Simulation summary

Crystal & System & Theory & Remark & Result \\
\hline
Si(nPr)Cl3 adsorbed on bare Co(0001) & associative (non-dissociative) adsorption at 1.19 nm⁻² & rev-vdW-DF2 & the same calculation in r2SCAN+rVV10 missed its lab check; at best metastable, as a reacted form is lower in r2SCAN+rVV10 & E_ads (negative for stable adsorption) -0.67 eV \\
reaction cyclo[CCCHCHCH]* → CCHCHCHC* on Sc/Si-terminated ScSi(010) (axes c < a < b) & - & RPBE//rev-vdW-DF2 & - & activation energy from the adsorbed reactant 1.06 eV \\